Computed values

When the aqueous species Ce(C5H7NO4)(H2O)5⁺ (square antiprismatic, doublet, ligand bound by 1 amine N and 2 carboxyl O; ligand, in any protonation state: L-glutamate) is calculated with B3LYP-D4/C-PCM with 12 explicit outer waters, the dav(Ce–O_carboxyl) is 2.443 Å, the ⟨r(Ce–N_amine)⟩ is 2.691 Å, the average Ce–O distance to the coordinated water molecules is 2.594 Å, the total number of HBs donated to the outer solvating waters is 10 and the number of solute–outer water hydrogen bonds with the solute as acceptor is 6. When H3PO4-mediated Al–N bond scission in the AlN model cluster Al(NH2)2(NH3)-NHAl(NH2)2(NH3) in water (3 additional explicit water molecules, 1 M etchant, pathway in which the metal first binds the incoming group) is calculated with ωB97M-V/SMD//B3LYP-D4 (remark: this method missed its lab check; includes the metal's uptake of water; the metal may hold too few waters; forms with a further bridge, which can be much lower, were left out), the free energy of the pre-reaction complex with respect to the isolated reactants at 25 °C is -340.9 kJ mol⁻¹, the ΔG‡(TS1) vs. separated reactants (Al–O formation, 25 °C) is -323.2 kJ mol⁻¹, the ΔG of the intermediate vs. separated reactants (bond intact, new ligand other than H2O on the metal, 25 °C) is -383.5 kJ mol⁻¹, the free energy of the second transition state (Al–N bond breaking) relative to the isolated reactants at 25 °C is -324.7 kJ mol⁻¹ and the relative Gibbs energy of the post-reaction complex (25 °C, separated reactants as zero) is -428.8 kJ mol⁻¹. When the point defect Zn_Si in 3C-SiC (μ_tot(q = -1) = 1 μB, μ_tot(q = -2) = 0 μB) is calculated with HISS (remark: such values missed their lab check), the E(q = -1, Req of q = -2) − E(q = -1, Req of q = -1) is 0.44 eV, the Huang–Rhys factor in charge state -1, starting from the geometry of charge state -2 is 9.0, the 1D effective phonon energy ħΩ, charge -1, -1/-2 CCD is 43 meV, the E(q = -2, Req of q = -1) − E(q = -2, Req of q = -2) is 0.53 eV, the Huang–Rhys factor in charge state -2, starting from the geometry of charge state -1 is 9.4 and the 1D effective phonon energy ħΩ, charge -2, -1/-2 CCD is 51 meV. When Mn migration by the vacancy mechanism in NbAl3 (I4/mmm) (on Al's site, paired with a vacancy of Al) is calculated with optB86b-vdW on r2SCAN geometries (remark: not checked against measurements; activation energies built on it missed their lab check), the barrier to migration parallel to the (001) plane is 1.17 eV, the upper bound on the barrier to 3D long-range migration, Em is 1.37 eV and the maximum saddle-point energy of the dopant-moving jumps, with the lowest dopant–vacancy pair as zero is 1.17 eV. When a MgCl2 layer stacked antiparallel on PtS2 in the stacking midway between AbC AcB and AbC BaC (site order bottom to top, uppercase = anion, coherently strained layers) is calculated with HSE06-D3(BJ) on r2SCAN+rVV10 geometries (remark: not checked against measurements), the dipole potential step (upper vacuum relative to lower vacuum) is 110.8 mV. When Ir migration by the vacancy mechanism in WC (P-6m2) (on W's site, paired with a vacancy of W) is calculated with RPBE on r2SCAN geometries (remark: the same calculation in r2SCAN missed its lab check), the activation energy of diffusion at a fixed vacancy concentration is 3.40 eV. We ran CCSD(T)//ωB97X-D3(BJ) on the gas-phase dissociative ionization e⁻ + InCl3(NHMe2) → InCl2(NHMe2) + Cl⁺ + 2 e⁻ (remark: not checked against measurements) and found that its reaction threshold energy from thermochemistry at 0 K is 16.99 eV. We ran binary-encounter-Bethe (BEB) theory on G0W0 levels//ωB97X-D3(BJ) on gaseous As(OH)(OiPr)2 (name: hydroxydiisopropoxyarsine) (remark: not checked against measurements) and found that its electron energy at the ionization cross section maximum is 78 eV. We ran DD-PBE0 on HSE06 geometries on the point defect N_Ga in GaN (charge -2, spin 1, about C1 symmetry, nucleus: Ga with 4 N at 1.93 to 1.96 Å, 5.55 Å from the atom with the most spin) (remark: the state is in doubt; the ground state is unsure) and found that its e²qQ/h for ⁶⁹Ga is -4.73 MHz and its integrated spin magnetization in the atom's Voronoi volume is 0.003 electrons. When an O atom (bonded to 3 Zn; 2.53 Å from the defect) at an O vacancy holding one H (charge -1; as H on metal; the missing O was bonded to 3 Zn; nearest metals Zn at 1.7 Å, Zn at 1.7 Å, Zn at 2.8 Å, Zn at 3.1 Å and In at 3.1 Å) in amorphous In-Zn oxide (In:Zn = 1:2) is calculated with r2SCAN meta-GGA (remark: not checked against measurements; a learned potential made the glass; it may ionize in a larger cell; metals trap two of the electrons, and in HSE06 such forms are almost never as stable as charge +1; includes a lasting rearrangement of the glass; without the cell's charged background, about 0.2 eV higher per unit of positive charge; with the core hole its sign may differ), the initial-state O 1s core-level binding energy shift relative to the O average in the defect-free film is -0.67 eV and the initial-state O 1s core-level binding energy shift relative to the same atom in the defect-free structure is -0.28 eV. When the point defect Sb_Nb in NbSi2 (P6_222, No. 180) is calculated with r2SCAN meta-GGA, the q_Bader(Sb) is 0.14 e, the local magnetic moment on Sb is 0 μB, the Ω_rel is 11.3 Å3, the minimum Sb-Si distance is 2.72 Å and the minimum Sb-Nb distance is 3.23 Å. We ran r2SCAN with half a core hole on an O atom (neighbours Ga at 1.94 Å (which has 4 O), In at 2.17 Å (5 O), In at 2.18 Å (6 O), In at 2.24 Å (6 O)) in amorphous oxide of In and Ga in the atomic ratio 2:1 (defect-free melt-quenched model 5, after rearrangement to a lower-energy configuration, 1 eV broadening, energies calibrated against the measured peak of ZnO) (remark: such values missed their lab check; a learned potential made the glass) and found that its rising-edge energy at 0.25 Mb in the O K-edge absorption spectrum is 532.15 eV, its O K-edge absorption centroid position in the 528–548 eV window is 538.72 eV, its position of the 1st of 3 absorption peaks at the O K edge is 533.9 eV, its position of the 2nd of 3 oxygen K-edge absorption peaks is 539.7 eV and its energy of the 3rd of 3 peaks in the O K-edge XAS spectrum is 545.1 eV. We ran harmonic transition-state theory on rev-vdW-DF2 on SiCl3CH3_ad → CH3_ad + SiCl3_ad on NiSi(010) (Ni/Si-term., b < a < c) (remark: this method missed its lab check on barriers; a lower path, on which other bonds change too, may exist; only an estimate, as no saddle converged) and found that its log10 of the forward rate constant in s⁻¹ at 200 °C is -4.3, its log10 of the forward rate constant in s⁻¹ at 300 °C is -1.4, its log10 of the forward rate constant in s⁻¹ at 400 °C is 0.7, its lg(k_rev/s⁻¹) at 300 °C, site-normalised, unit coverages is -8.7 and its log10 of the reactive sticking coefficient at 300 °C is -14.0. We ran ωB97M-V//ωB97X-D3(BJ) on gaseous Ti(GeH3)(NMe2)2 (name: bis(dimethylamido)(germyl)titanium) (remark: not checked against measurements; a ground state's spin is unsure) and found that its first adiabatic ionization energy is 6.47 eV. We ran HSE06 hybrid DFT on the V_O-Ag_Zn complex in ZnO (charge +2, spin 1/2, about Cs symmetry, nucleus: Zn with 4 O at 1.96 to 2.01 Å, 3.28 Å from the atom with the most spin, mean of 2 alike) (remark: the isotropic part lacks core polarization) and found that its smallest-magnitude principal value of the ⁶⁷Zn hyperfine tensor is -4.79 MHz, its intermediate-magnitude principal value of the ⁶⁷Zn hyperfine tensor is -5.09 MHz and its zinc-67 hyperfine interaction along the principal axis of strongest coupling is -6.39 MHz. We ran harmonic transition-state theory on optB88-vdW//rev-vdW-DF2 on the reaction Ru(acac)2(CO)2* → Ru(acac)2(CO)* + CO* on Ru(0001) precovered with 5.7 NH per nm² (1.59 nm² cell, acac: acetylacetonate) (remark: the same calculation in rev-vdW-DF2 missed its lab check on clean surfaces' barriers; may be too fast, as any rise to the separated fragments isn't counted) and found that its log10 of the forward rate constant in s⁻¹ at 200 °C is 9.8, its log10 of the forward rate constant in s⁻¹ at 300 °C is 10.2 and its log10 of the forward rate constant in s⁻¹ at 400 °C is 10.5. We ran HSE06 ΔSCF on an O atom (bonded to 1 Si at 1.61 Å and 1 Al at 1.76 Å with an angle of 131°; 3.0 Å from the defect's centre; 0.2 Å into the amorphous Al2O3 from the interface) at a Si dangling bond (backed by two Si and one O) with P in place of the Si (charge -1; spin moment 1 μB; 0.8 Å into the Si from the interface) in a stack of Al2O3-covered Si(001) (remark: atoms' shifts narrowly missed their lab check; one small model of the interface; the mean of any spin-split line; includes a wider rearrangement of the stack) and found that its oxygen 1s binding energy minus its average over the interior of the amorphous Al2O3 lacking the defect is -1.63 eV. When Si diffusion along the coincidence interface of Rh(111) with N-terminated TiN(111) (matched at 16:13 surface cells, rotated by 13.9°, TiN strained by -0.4% and -0.4%) is calculated with r2SCAN meta-GGA (remark: this method missed its lab check; an idealized interface), the segregation energy from the Rh lattice interior, most stable bulk site as reference (negative = stable segregation) is -0.26 eV. When Nb on Zr's site next to interstitial F in monoclinic ZrO2 (P21/c) (charge +1, spin 1/2, about C1 symmetry) is calculated with HSE06 hybrid DFT (remark: a lower, rearranged state exists), the total fluorine spin population is 0.09 electrons, the total niobium spin population is 0.00 electrons, the total oxygen spin population is 0.94 electrons and the total zirconium spin population is -0.03 electrons. We ran r2SCAN meta-GGA on an O atom (bonded to 4 Zn; 3.26 Å from the defect) at an O vacancy holding one H (charge +1; as H on metal; the missing O was bonded to 4 Zn; nearest metals Zn at 1.9 Å, Zn at 1.9 Å, Zn at 2.1 Å, Zn at 2.6 Å and Zn at 3.2 Å) in amorphous oxide of In and Zn in the atomic ratio 1:5 (remark: such values missed their lab check; a learned potential made the glass; the sign means little, as η is near 1) and found that its C_Q(¹⁷O) is 2.59 MHz and its electric field gradient asymmetry parameter is 0.93. We ran r2SCAN meta-GGA on a Zn atom (bonded to 4 O; 3.17 Å from the defect) at an O vacancy with one H 2.9 Å away (charge -1; as H on metal; the missing O was bonded to 4 Zn; the metals nearest to the vacant site are Zn at 1.1 Å, Zn at 1.6 Å, Zn at 2.2 Å, Zn at 3.2 Å and Zn at 3.3 Å) in amorphous phase of In-Ga-Zn-O with 1:1:4 cation stoichiometry (remark: not checked against measurements; a learned potential made the glass; metals trap two of the electrons, and in HSE06 such forms are almost never as stable as charge +1; includes a lasting rearrangement of the glass; without the cell's charged background, about 0.2 eV higher per unit of positive charge; with the core hole its sign may differ) and found that its initial-state Zn 1s core-level binding energy shift relative to the Zn average in the defect-free film is -0.11 eV and its initial-state Zn 1s core-level binding energy shift relative to the same atom in the defect-free structure is -0.10 eV. When the point defect Cu_i in MgZnO2 (Pmc2_1, No. 26) (ordered alloy) is calculated with HSE06 hybrid DFT (remark: a lower state may be missing; this method missed its lab check on levels), the 0–0 transition energy for electron capture starting from charge state +2 is 2.87 eV, the relaxation energy for electron capture in charge state +2 is 1.61 eV, the emission peak energy for radiative electron capture in charge state +2 is 1.26 eV and the PL band width W(300 K) for electron capture by the +2 state is 0.78 eV. When the reaction CH3CH2OH* → CH3CHOH* + H* on Ir(111) precovered with 2.9 CH2CHCH2 per nm² (1.03 nm² cell) is calculated with RPBE//rev-vdW-DF2 (remark: any barrier to entering the layer is left out), the transition-state energy referenced to the vapor-phase reactant is 1.80 eV. We ran PBEsol on HSE06 geometries on the V_C-Sn_C complex in cubic diamond (C) (charge -1, spin 1/2, about C2h symmetry, nucleus: C with 3 C at 1.51 to 1.52 Å and 1 Sn at 2.09 Å, with the most spin, mean of 4 alike) (remark: not a gapped ground state in this method) and found that its isotropic ¹³C hyperfine coupling constant is 41.8 MHz, its ¹³C anisotropic hyperfine parameter b (A∥ = a + 2b) is 16.4 MHz and its integrated spin magnetization in the atom's Voronoi volume is 0.140 electrons.